{"formula": "zinc-blende ZnSe", "sg": "F-43m", "xc": "revPBE", "TO(Γ) frequency [1/cm]": 187, "lab value": "zone-centre TO phonon = 215 cm⁻¹ (infrared absorption maximum)"}
{"formula": "spinel ZnCo2O4", "xc": "B3LYP", "remark": "the highest polar mode's", "TO(Γ) frequency [1/cm]": 661}
{"formula": "zircon-type LuVO4", "sg": "I4_1/amd, #141", "xc": "PBE+U", "remark": "the highest polar mode's", "TO(Γ) frequency [1/cm]": 793}
{"formula": "perovskite KCuF3", "sg": "I4/mcm, #140", "xc": "r2SCAN+D4", "remark": "the highest polar mode's", "TO(Γ) frequency [1/cm]": 495}
{"formula": "orthorhombic GdFeO3", "xc": "r2SCAN+U", "remark": "the highest polar mode's", "TO(Γ) frequency [1/cm]": 543}
{"formula": "scheelite-type BaMoO4", "sg": "I41/a", "xc": "HSE06+D3", "remark": "the highest polar mode's", "TO(Γ) frequency [1/cm]": 837}
{"formula": "GaN", "xc": "r2SCAN0", "remark": "the highest polar mode's", "TO(Γ) frequency [1/cm]": 575, "lab value": "zone-centre TO phonon = 561 cm⁻¹ (wurtzite, 298 K, E1, Raman)"}
{"formula": "rock-salt MgS", "sg": "Fm-3m, #225", "xc": "vdW-DF3-opt2", "TO(Γ) frequency [1/cm]": 237, "lab value": "zone-centre TO phonon = 237 cm⁻¹ (NaCl type)"}
{"formula": "AlSb", "xc": "SCAN", "TO(Γ) frequency [1/cm]": 318, "lab value": "zone-centre TO phonon = 39.5 meV (single crystal, 300 K, p-type, infrared reflectivity)"}
{"formula": "KF", "sg": "Fm-3m", "xc": "r2SCANh", "TO(Γ) frequency [1/cm]": 195, "lab value": "zone-centre TO phonon = 189.7 cm⁻¹ (300 K)"}
{"formula": "wurtzite BeO", "sg": "P6_3mc, #186", "xc": "B3LYP", "remark": "the highest polar mode's", "TO(Γ) frequency [1/cm]": 719, "lab value": "zone-centre TO phonon = 725 cm⁻¹ (wurtzite, single crystal, E1)"}
{"formula": "spinel ZnCr2S4", "sg": "Fd-3m, #227", "xc": "r2SCAN+D4", "remark": "the highest polar mode's", "TO(Γ) frequency [1/cm]": 377}
{"formula": "GaAs", "xc": "r²SCAN", "TO(Γ) frequency [1/cm]": 265, "lab value": "zone-centre TO phonon = 268.2 cm⁻¹ (zincblende, 298 K, semi-insulating, IR reflectance)"}
{"formula": "Mn3O4", "sg": "I4_1/amd, #141", "xc": "B3LYP", "remark": "the highest polar mode's", "TO(Γ) frequency [1/cm]": 587}
{"formula": "rock-salt NbC", "xc": "vdW-DF2", "TO(Γ) frequency [1/cm]": 458, "lab value": "zone-centre TO phonon = 17 THz (zone-centre optical mode, TO and LO not distinguished)"}
{"formula": "wakefieldite-(Nd) (NdVO4)", "xc": "r2SCAN+rVV10", "remark": "the highest polar mode's", "TO(Γ) frequency [1/cm]": 818}
{"formula": "perovskite KMgF3", "xc": "r2SCANh", "remark": "the highest polar mode's", "TO(Γ) frequency [1/cm]": 478}
{"formula": "rock-salt RbBr", "sg": "Fm-3m, #225", "xc": "RPBE", "TO(Γ) frequency [1/cm]": 62.1, "lab value": "zone-centre TO phonon = 89.3 cm⁻¹ (infrared absorption maximum)"}
{"formula": "rock-salt EuTe", "xc": "vdW-DF2", "TO(Γ) frequency [1/cm]": 96.1, "lab value": "zone-centre TO phonon = 102.3 cm⁻¹ (IR measurements)"}
{"formula": "rock-salt SrO", "sg": "Fm-3m", "xc": "revTPSS", "TO(Γ) frequency [1/cm]": 206, "lab value": "zone-centre TO phonon = 227 cm⁻¹"}
{"formula": "γ-CuBr", "sg": "F-43m, #216", "xc": "rVV10", "TO(Γ) frequency [1/cm]": 122, "lab value": "zone-centre TO phonon = 135 cm⁻¹ (zincblende, 40 K)"}
{"formula": "InAs", "xc": "LAK", "TO(Γ) frequency [1/cm]": 206, "lab value": "zone-centre TO phonon = 217.3 cm⁻¹ (zinc blende, 300 K, Raman scattering)"}
{"formula": "rock-salt AgF", "xc": "BEEF-vdW", "TO(Γ) frequency [1/cm]": 150, "lab value": "zone-centre TO phonon = 176 cm⁻¹ (low temperature)"}
{"formula": "rock-salt TiN", "sg": "Fm-3m", "xc": "PBEsol, harmonic, on the crystal relaxed again in that", "TO(Γ) frequency [1/cm]": 535}
{"formula": "rock-salt RbCl", "sg": "Fm-3m, #225", "xc": "HSE", "TO(Γ) frequency [1/cm]": 106, "lab value": "zone-centre TO phonon = 119 cm⁻¹ (far-infrared spectroscopy)"}